Calculated properties

CsMo3Se3 (space group P6_3/m)
functional: r²SCAN+rVV10
shear modulus: 20 GPa
Young's modulus: 51 GPa